Computed values

1. ordered Hf0.75Zr0.25O2 in I-42m, #121: r2SCAN ΔH_f -3.74 eV atom⁻¹
2. NiPdAs in P-62m: r2SCAN ΔH_f -0.31 eV atom⁻¹
3. SnMoO2 (tin molybdenum oxide) in C2/m, #12: r2SCAN+rVV10 ΔH_f -1.38 eV atom⁻¹
4. AgCuNi2F8 (silver copper nickel fluoride) in Cmmm, #65: r2SCAN ΔH_f -1.89 eV atom⁻¹